First-principles data

Within LDA, a 2D slab of ordered AlSe<sub>0.5</sub>S<sub>0.5</sub> is found to have an IP of 6.0 eV.
In2AlGaO6 (space group P-6m2) (1 + 1 superlattice) was studied in AM05 (remark: doubtful: it includes the strain energy of another functional's geometry), where its formation enthalpy equals -2.0 eV/atom.
monoclinic MoReS<sub>2</sub>SeTe (space group Pm, No. 6) (1/1 SL) was studied in LDA (VWN), where its average DOS within approximately ±0.4 eV of the Fermi level equals 0.422 states/eV per atom.
tetragonal PbSeSnTe (space group P4/mmm, No. 123) was studied in LDA, where its cell volume per atom equals 29 A^3/atom.